formula; symmetry; system; method; DOS within ~0.2 eV of EF [states/eV per atom]
Ge3Sn4C3; R3m; at 10 GPa; PBEsol; 0.264